DFT results

Task: estimate the DFT-LDA result for polar orthorhombic Hf0.5Zr0.5O2 (space group 29) with a cation-site Sn fraction of 6.25% ((111)-oriented film at 0% epitaxial strain, biaxial, one Hf15Zr15Sn2O64 special quasirandom structure, uniform switching through the t-phase) (remark: not checked against measurements).
Answer: polarization reversal barrier 53.5 meV per formula unit, energy difference between the reversed and initial states at fixed dopant positions 1.1 meV per formula unit and Ps = ΔP/2 along the c axis 55.4 μC/cm²

Task: estimate the HSE06 on r2SCAN+rVV10 geometries result for Ba-substituted polar orthorhombic Hf0.5Zr0.5O2 with Ba on 3.12% of cation sites and 1.56% of the O sites vacant to compensate it ((001) film, -2% biaxial strain, Zr16Hf15BaO63 SQS cell, homogeneous polarization switching via Pbcm with O crossing the cation planes) (remark: not checked against measurements).
Answer: polarization reversal barrier 144.9 meV per formula unit

Task: estimate the DFT (PBEsol) result for Mg-substituted polar orthorhombic Hf0.25Zr0.75O2 with Mg on 3.12% of cation sites and 1.56% of the O sites vacant to compensate it (zero external stress, single Zr24Hf7MgO63 SQS cell, concerted ferroelectric switching by O migration across the cation layers via Pbcm) (remark: not checked against measurements).
Answer: polarization reversal barrier 136.3 meV per formula unit, energy difference between the reversed and initial states at fixed dopant positions 0.1 meV per formula unit and Ps = ΔP/2 along the c axis 65.7 μC/cm²

Q: What does DFT (r2SCAN) give for polar orthorhombic (Pca21) ZrO2 with Y on 12.5% of the cation sites and W on 6.25% of the cation sites (unstressed, one Zr26Y4W2O64 SQS, +P to −P along the lowest unconstrained path located, 32 f.u. switched) (remark: not checked against measurements; the path passes a structure below both polar states)?
A: The polarization reversal barrier is 7.8 meV per formula unit.

Q: What does DFT (r2SCAN) give for Mg-Ti co-doped wurtzite GaN with 16.7% Mg and 16.7% Ti on the cation sites (ε = 0% (biaxial), (0001) film, Ga32Mg8Ti8N48 SQS supercell, collective wurtzite-to-wurtzite inversion via the layered-hexagonal geometry) (remark: not checked against measurements)?
A: The polarization reversal barrier is 375.7 meV per formula unit, the energy difference between the reversed and initial states at fixed dopant positions is 1.2 meV per formula unit and the Ps = ΔP/2 along the c axis is 126.9 μC/cm².

Q: What does DFT (PBEsol) give for wurtzite AlN with Ca on 16.7% of the cation sites and Ti on 16.7% of the cation sites ((0001) film at -1% biaxial strain, one quasi-random Al32Ca8Ti8N48 cell, uniform polarization reversal through the layered hexagonal structure) (remark: not checked against measurements)?
A: The polarization reversal barrier is 356.7 meV per formula unit, the energy difference between the reversed and initial states at fixed dopant positions is -5.0 meV per formula unit and the Ps = ΔP/2 along the c axis is 123.1 μC/cm².

Q: What does DFT-LDA give for Sc-substituted polar orthorhombic Hf0.5Zr0.5O2 with Sc on 12.5% of cation sites and 3.12% of the O sites vacant to compensate it ((001)-oriented film at +2% epitaxial strain, biaxial, one Hf14Zr14Sc4O62 special quasirandom structure, uniform switching through the t-phase) (remark: not checked against measurements; the tetragonal structure is distorted)?
A: The polarization reversal barrier is 23.7 meV per formula unit, the energy difference between the reversed and initial states at fixed dopant positions is 5.8 meV per formula unit and the Ps = ΔP/2 along the c axis is 40.3 μC/cm².

Task: estimate the DFT (PBEsol) result for ferroelectric Pca21-phase HfO2 with uncompensated V_O (3.12% of O sites) ((001) film at +2% biaxial strain, Hf32O62 cell, lowest unconstrained path found for polarization reversal in 32 formula units) (remark: not checked against measurements; the path passes a structure below both polar states; the saddle is unconfirmed; its saddle is one of uniform reversal; a path that begins at a vacancy wasn't tried).
Answer: polarization reversal barrier 30.3 meV per formula unit